DFT results

crystal, method, Voigt–Reuss–Hill shear modulus [GPa], Hill-averaged Young's modulus [GPa], structural energy difference relative to the P3221 form [meV/atom], Poisson's ratio (Hill), experimental value
t-tellurium, PET-OMat-S+D3(BJ) (machine-learned potential), 12.36, 33.04, 0.13, 0.337, "shear modulus = 16.7 GPa (A8), Young's modulus = 41.3 GPa, Poisson's ratio = 0.33 (hexagonal)"